Calculated properties

Within optB88-vdW on rev-vdW-DF2 geometries, an ordered monolayer of the carboxylic acid C12H22O2 (R-COOH → RCOO* + ½ H2, R = undec-10-enyl) on clean Ru(0001) (packing density 3.97 molecules/nm², 1 per supercell) (remark: this kind of calculation missed its lab check; such changes were mostly too negative; noisy by about 0.05 eV) is found to have a ΔΦ of -1.35 eV. SiH2I2 on θ-TaN(0001) with a full NH layer in place of the next N layer (non-dissociative adsorption, θ = 1.12 nm⁻²) was studied in vdW-DF2 (remark: not checked against measurements; an idealized termination; at best metastable, as a reacted form is lower in r2SCAN+rVV10), where its electronic adsorption energy ΔE_ads, exothermic negative equals -0.46 eV. Within HSE06 (partly with r2SCAN force constants) + T-matrix and Boltzmann transport, the point defect Pt(Ga) in GaInO4Zn (R3m) (orientationally averaged, ordered supercell, defect charge -1, Pt displaced from the lattice site after relaxation, defect density 1e20 cm^-3, excluding scattering by free carriers) (remark: the same calculation in r2SCAN missed its lab check on dopants that give free carriers; the defect's scattering is probably a little low; the real, disordered material conducts heat much less well) is found to have a κ_lat at 300 K with boundary scattering (L = 20 nm) of 4.65 W m⁻¹ K⁻¹, a κ_lat at 300 K with boundary scattering (L = 100 nm) of 7.43 W m⁻¹ K⁻¹ and a κ_lat at 300 K with boundary scattering (L = 1000 nm) of 12.0 W m⁻¹ K⁻¹. the TS3 structure on the aqueous-phase pathway for V–O scission of VO(OH)2-OVO(OH)2 (a molecular model of V2O5) by the HF2⁻ anion (3 further explicit waters, etchant at 1 mol/L, a path on which the metal first binds the new group; at this point: H transfer) was studied in B3LYP-D4/C-PCM, where its V-O bond distance (bond to the leaving group) equals 2.119 Å and its magnitude of the imaginary vibrational frequency equals 747 cm^-1. Ga on Hf's site next to Ta on Hf's site in HfZrO4 (Pc) (polar orthorhombic phase, Hf and Zr in alternate (001) planes, charge -1, spin 1/2, about C1 symmetry, nucleus: O with 1 Ta at 2.11 Å, 2 Zr at 2.13 to 2.26 Å and 1 Hf at 2.27 Å, 2.11 Å from the atom with the most spin) was studied in DD-PBE0 on HSE06 geometries, where its ¹⁷O hyperfine coupling (Axx + Ayy + Azz)/3 equals 1.32 MHz, its ¹⁷O dipolar hyperfine coupling T (A∥ = a_iso + 2T) equals -3.44 MHz, its quadrupolar coupling constant χ of oxygen-17 equals 0.88 MHz and its Voronoi spin population of the atom equals 0.041 electrons. An O atom (bonded to 1 Ga and 3 Zn; 3.44 Å from the defect) at an O vacancy (charge +2; the missing O was bonded to 2 Ga and 1 Zn; nearest metals Ga at 1.8 Å, Zn at 1.9 Å, Ga at 2.7 Å, In at 3.1 Å and Zn at 3.1 Å) in amorphous mixed oxide of indium, gallium and zinc in the atomic proportions 1:3:6 was studied in r2SCAN meta-GGA (remark: not checked against measurements; a learned potential made the glass; without the cell's charged background, about 0.2 eV higher per unit of positive charge; with the core hole its sign may differ), where its initial-state ΔBE(O 1s) vs. the O mean in the defect-free film equals -0.45 eV and its change in the atom's initial-state O 1s binding energy on introducing the defect equals -0.39 eV. Within ωB97X-D3(BJ), the gas-phase ligand metathesis Ti(N(CH3)2)4 + SiH(CH3)3 → TiH(N(CH3)2)3 + Si(CH3)3(N(CH3)2) is found to have a r_Ti–H (new bond in product 1) of 1.73 Å, a MBO of the newly formed Ti–H bond in product 1 of 0.92, a Hirshfeld atomic charge of titanium in product 1 of 0.43 e, a new Si–N bond length in the second product of 1.74 Å, a MBO(Si–N) for the new bond in the second product of 1.07 and a Hirshfeld charge on Si in the second product of 0.41 e. Within HSE06-D3(BJ)//r2SCAN+rVV10, the etch step (*Si)3CH + Cl(g) → (*Si)3C• + HCl(g) (Cl• taking H) on 4H-SiC(000-1) with one H on each top C atom (0.98 nm² slab cell) (remark: this method missed its lab check on barriers; its electronic state is in doubt; no saddle was found; on the hexagonally stacked one of this polytype's two terraces; semilocal DFT tends to lower or remove radicals' barriers; the gas has taken charge in one state, which semilocal DFT tends to put too low) is found to have a barrier height measured from the adsorbed state of 0.69 eV. CH3NH_ads on platinum (111) was studied in optB88-vdW//rev-vdW-DF2 (remark: the same calculation in rev-vdW-DF2 missed its lab check), where its E_f [CH4(g)/NH3(g)/H2(g) reference] equals 0.61 eV. Within PBE0-D3(BJ)/SMD//B3LYP-D4 with no outer waters, the aqueous conversion of [Ce(SO3)(H2O)7]⁺ (capped square antiprismatic, doublet, ligand bound by 2 O) to [Ce(SO3)(H2O)8]⁺ (tricapped trigonal prismatic, doublet, ligand bound by 1 O) (balanced by liquid water; ligand, in any protonation state: sulfite) (remark: not checked against measurements) is found to have a standard Gibbs free energy change at 25 °C of 13.4 kJ/mol. Mg at the Σ9 (114)[1-10] symmetric tilt grain boundary in fcc Ir (one solute atom per 1.25 nm²) was studied in r2SCAN meta-GGA (remark: only its sign was checked against measurements; the parted cell's thin grains changed as it relaxed), where its Rice-Wang change in work of separation per solute atom, solute left in its as-cleaved position (negative if embrittling) equals 0.01 eV and its W_sep(segregated) − W_sep(clean), as-cleaved solute position equals 0.00 J m⁻². NiSi thermal ALD (Ni(CH2CHCH2)2 pulse, then SiH3CH3 pulse) on the Ni/Si-terminated (010) face of NiSi, axes b < a < c (doses: 10 Pa for 2 s then 100 Pa for 10 s, with 5 s purges) was studied in a mean-field microkinetic model on r2SCAN+rVV10//rev-vdW-DF2 (worse than guessing on published processes) (remark: this model missed its lab check; growth from the precursor alone may be false; the precursor already loosens a ligand as it lands; the model has no sink for the precursor's carbon, so any that stays limits growth; saturation is unsure, as dense layers rebuild the surface; no growth of NiSi, with solid C favoured; that may be false, as this functional puts deposition too far uphill), where its net growth per cycle (GPC) of Ni at 200 °C equals 0.021 atoms/nm² and its net growth per cycle (GPC) of Si at 200 °C equals 0.043 atoms/nm².